First-principles data

When F on C's site in C (Fd-3m) (in its lowest form at each charge) is calculated with DD-r2SCAN, the relaxation volume ΔV_rel of the +1 charge state, Fermi energy at the valence band edge is 6.2 Å3, the Ω_rel for q = +1 with EF at the conduction-band minimum is 7.1 Å3, the minimum dE_f/dε over defect orientations for biaxial tensile strain in the (001) plane, q = +1, EF at the VBM is -349 meV/%, the max. slope of formation energy vs. (001) biaxial tensile strain across orientational variants of the defect, q = +1, EF = VBM is -273 meV/%, the strain derivative of the defect formation energy for uniaxial stress along [110] (tensile strain positive), charge state +1, EF at the VBM, minimum over defect orientations is -187 meV/% and the maximum strain derivative of the defect formation energy over orientations, uniaxial tension along [110], charge state +1, Fermi level at the VBM is -119 meV/%.

When sodium in an interstitial position in sinoite (disilicon dinitride oxide) is calculated with r2SCAN with HSE06 band edges (remark: a lower state may be missing; the carriers may be the host's own; a further charge may be stable), the only stable charge state is 1 e.

We ran r2SCAN-D4/SMD//B3LYP-D4 with no outer waters on the aqueous conversion of [WO2(C6H5O3)(OH)(H2O)] (distorted octahedral, singlet, ligand bound by 1 carbonyl O and 1 phenolic O) to [WO2(C6H5O3)(OH)] (trigonal bipyramidal, singlet, ligand bound by 1 carbonyl O and 1 phenolic O) (balanced by liquid water; ligand, in any protonation state: maltolate) (remark: not checked against measurements) and found that its ΔG° at 25 °C is 11.8 kJ mol⁻¹.

When a tantalum dopant on a germanium site in hexagonal germanium dioxide is calculated with r2SCAN with HSE06 band edges (remark: this method missed its lab check), the max. stable charge state q is 1 e and the lowest thermodynamically stable charge state is -1 e.

When thermal atomic layer deposition of Mo on Mo(110) from Mo(C6H6)(CO)3 and (CH3)3CNH2, with Mo(C6H6)(CO)3 dosed first (doses: 10 Pa for 2 s then 100 Pa for 10 s, with 5 s purges) is calculated with a mean-field microkinetic model on rev-vdW-DF2 (worse than guessing on published processes) (remark: this model missed its lab check; the model has no sink for the precursor's carbon, so any that stays limits growth; no growth of Mo, with solid C favoured; that may be false, as this functional puts deposition too far uphill; not yet steady), the net growth per cycle (GPC) of Mo at 200 °C is 0.0070 atoms/nm².

When an O atom (bonded to 3 In and 1 Ga; 3.23 Å from the defect) at an O vacancy (charge 0; the missing O was bonded to 3 In and 1 Zn; nearest metals In at 1.9 Å, In at 2.0 Å, In at 2.4 Å, Zn at 2.7 Å and Ga at 3.6 Å) in amorphous In-Ga-Zn oxide (In:Ga:Zn = 4:1:1) is calculated with HSE06 on r2SCAN geometries (remark: such values missed their lab check; a learned potential made the glass; it may ionize in a larger cell), the oxygen-17 quadrupolar coupling C_Q is -2.13 MHz.

We ran r2SCAN on a silicon-on-nitrogen antisite defect in beta-silicon nitride (ground-state structure at each charge state q) (remark: the supercell may bias an open shell's anisotropy; not checked against measurements) and found that its rate of change of the formation energy with equibiaxial tensile strain in (001), charge +2, Fermi level at the top of the valence band is -632 meV/%, its strain derivative of the defect formation energy for uniaxial stress along [100] (tensile strain positive), charge state +2, EF at the VBM, minimum over defect orientations is -229 meV/% and its maximum strain derivative of the defect formation energy over orientations, uniaxial tension along [100], charge state +2, Fermi level at the VBM is -146 meV/%.

When thermal ALD of NiAl on Al/Ni-terminated NiAl(110) from Ni(PF3)4, then AlH(CH3)2 (doses: 10 Pa for 2 s then 100 Pa for 10 s, with 5 s purges) is calculated with a mean-field microkinetic model on rev-vdW-DF2 (worse than guessing on published processes) (remark: this model missed its lab check; saturation is unsure, as dense layers rebuild the surface; the cycles deposit an excess of the co-reactant's metal, with solid C favoured; the co-reactant alone keeps depositing its own metal), the net growth per cycle (GPC) of Al at 300 °C is 15 atoms/nm², the net growth per cycle (GPC) of Ni at 300 °C is 0.00 atoms/nm², the net growth per cycle (GPC) of Al at 400 °C is 890 atoms/nm² and the net growth per cycle (GPC) of Ni at 400 °C is 0.00 atoms/nm².

We ran r2SCAN on the Σ11 (332)[1-10] symmetric tilt grain boundary in rock-salt TiC (remark: not checked against measurements) and found that its excess energy of the grain boundary per unit area is 2.428 J m⁻² and its grain-boundary free volume per unit area is 0.24 angstrom.

When an O atom (bonded to 2 In and 2 Zn; 3.75 Å from the defect) at an O vacancy (charge +2; the missing O was bonded to 2 In and 2 Zn; nearest metals Zn at 1.6 Å, Zn at 1.9 Å, In at 2.5 Å, In at 2.6 Å and Ga at 3.0 Å) in melt-quenched amorphous InGaZnO4 (quench rate 270 K/ps) is calculated with r2SCAN (remark: not checked against measurements; a learned potential made the glass; includes a lasting rearrangement of the glass; without the cell's charged background, about 0.2 eV higher per unit of positive charge; with the core hole its sign may differ), the O 1s binding energy shift in the initial-state approximation, relative to the O mean in the pristine film is -0.18 eV and the initial-state ΔBE(O 1s) vs. the same atom without the defect is -0.16 eV.

When S segregated to the coincidence interface between Rh(111) and N-terminated wurtzite AlN(000-1) (solute in place of Rh, 2.6 Å away from the interface plane, areal density one solute per 0.75 nm², 4:3 cell matching, rotation angle 30°, AlN in-plane strains of -0.1% and -0.1%) is calculated with r2SCAN (remark: not checked against measurements; an idealized interface, with no sites tried inside the AlN), the segregation energy from substitutional solution in bulk rhodium (negative when the solute is bound) is -0.34 eV.

We ran rev-vdW-DF2 on substitutional In at the Al site 2.5 Å below the Al/Sc-terminated Al3Sc(111) surface and found that its signed vertical distance of In above the clean slab's top atoms is -2.45 angstrom, its distance of In from the ideal lattice position is 0.06 angstrom, its closest indium–scandium contact distance is 2.89 angstrom, its closest indium–aluminum contact distance is 2.90 angstrom, its Bader effective charge of In is -0.90 e and its maximum host-atom displacement Δr_max is 0.14 angstrom.